Computed values

According to rev-vdW-DF2, a sheet of orthorhombic WSeTe (space group Imm2, no. 44) (2 ML) has an ionization energy of 4.94 eV.
According to LDA, a sheet of rhombohedral Pt3SSe5 (space group R3, no. 146) (1 monolayer) (remark: doubtful) has an ionization energy of 6.06 eV.